ωB97X-D3(BJ) gives the reactant complex of the gas-phase ligand exchange Cu(P(CH3)3)Cp + AlCl3 → Cu(P(CH3)3)Cl + AlCpCl2 (singlet) an Al–C distance (bond formed in the reaction) of 2.13 Å and a Mayer bond index of the Al-C bond that the reaction creates of 0.68.